Calculated properties

Compound, Symmetry, System, Theory, Remark, Result
Al₁₀MoW, "P312, no. 149", "Cd_Al (site 1 of 5), on 1 of 30 sublattice sites", PET-OMat-S (machine-learned potential), -, substitution energy E_sub 1.4 eV
ZnCoY₂, "Fm3̄m, no. 225", "neutral Co_Zn, 32 atoms per supercell", r2SCAN+rVV10, -, average DOS within approximately ±0.4 eV of the Fermi level 0.609 states/eV per atom; spin polarization near the Fermi level 3.49 %; total spin magnetic moment of the cell 5.54 Bohr magnetons; largest single-site spin moment (m_max) 1.528 Bohr magnetons
Mo3S5Te, Cm, "sheet, 1 layer", r2SCAN-L, doubtful, IP 5.3 eV
LaSeS, "Cm, no. 8", -, PBEsol, -, excess enthalpy over a mechanical mixture of Immm LaSe₂ and Immm LaS₂ 16.28 meV per atom
ZnIrScY, "F4̄3m, no. 216", -, PBEsol, -, enthalpy of formation -0.6 eV/atom
Co₃Rh₃W₂, "P6̄m2, no. 187", "neutral V_Rh, 24 atoms per supercell", PBEsol, -, average outward displacement of the defect's nearest neighbors -0.045 Å; maximum atomic displacement in the host lattice 0.100 Å
Sn₂InNi₈, "Immm, no. 71", "(001) face, t_film = 5.5 Å", HISS, -, computed energy band gap 0.0 eV
CdZn2STe2, Imm2, -, PBEsol, -, computed E_g^dir 0.675 eV
AlScGe, "Cmcm, no. 63", "(100) face, t_film = 7.9 Å", r2SCAN, -, mean distance to the closest neighbouring atom 2.679 Å; film thickness measured between the outermost atomic centers 6.035 Å; smallest interatomic separation 2.638 Å
IrRh2Al4, Cmmm, -, WC, -, average DOS within approximately ±0.4 eV of the Fermi level 0.372 states/eV per atom
Zn₄Ni₅Ir, "P4/mmm, no. 123", -, MACE-MPA-0 (machine-learned potential), -, average volume per atom 12 A^3/atom
KAs₄O₆Br, "P6/mmm, no. 191", "Sn_As, on 1 of 12 sublattice sites", PBEsol, -, total spin magnetic moment of the cell 1 Bohr magnetons; largest single-site spin moment (m_max) 0.139 Bohr magnetons
LaB₂C₆, "P6/mmm, no. 191", -, optPBE-vdW, -, average volume per atom 12 A^3/atom
Au₂PdMg₈, "Immm, no. 71", "(001) face, t_film = 6.2 Å", v2-sregTM, doubtful, average DOS within approximately ±0.2 eV of the Fermi level 0.382 states/eV per atom
BaNi2Al9, P6/mmm, "Ag substituting for Ni, 1 in 4", LAK, doubtful: it includes the strain energy of another functional's geometry, substitution energy E_sub 3.2 eV
Ga₂In₃Sc₃N₈, "C2/m, no. 12", "neutral In_Sc (site 2 of 2), 48 atoms per supercell", r2SCAN, -, computed max. energy gap near E_F 1.817 eV; computed highest occupied to lowest unoccupied eigenvalue gap 1.817 eV
CuAuPt₄, "P4/mmm, no. 123", "(110) face, t_film = 7.8 Å", HSE06, doubtful: it includes the strain energy of another functional's geometry, surface energy σ 1.8 J/m2
Zn₂Zr₄S, "C2/m, no. 12", -, HSE06, doubtful: it includes the strain energy of another functional's geometry, enthalpy of formation -0.7 eV/atom
AlYN₂, "Pna2₁, no. 33", "(100) face, t_film = 11.9 Å", HSE06, -, EA 1.4 eV
GaTi₆N, "R3̄, no. 148", "(112̄0) face, t_film = 11.5 Å", LDA, doubtful: it includes the strain energy of another functional's geometry, surface energy σ 2.4 J/m2
Ir₇Sc₄Ge₆, "Im3̄m, no. 229", "Si_Ge, on 1 of 12 sublattice sites", r2SCAN, -, substitution energy E_sub -0.6 eV
Au₂Pd₇, "C2/m, no. 12", -, PET-OMAD-S (machine-learned potential), -, enthalpy of formation 0.0 eV/atom
Nb₃Ta₂C₄, "C2/m, no. 12", -, r2SCAN, -, lattice constant a 10.42 Å; b-axis length 3.165 Å; c lattice constant 7.719 Å
SnPd₂SrAs, "Cmme, no. 67", "Pb_As, on 1 of 6 sublattice sites", HSE06, -, substitution energy E_sub 0.7 eV